Ag3In3Sb2 (space group Pmm2) was studied in MACE-MPA-0 (machine-learned potential), where its compression modulus equals 39 GPa.